Compound; System; Theory; Remark; E(+/0) - E_VBM [eV]; E(0/−) - E_VBM [eV]
2H-molybdenum disulfide; Rh substituting for Mo; G₀W₀@r²SCAN + r²SCAN+rVV10 relaxation energies; "less sure for a partly filled d or f shell; not converged with the cell's size; not checked against measurements"; 0.25; 0.75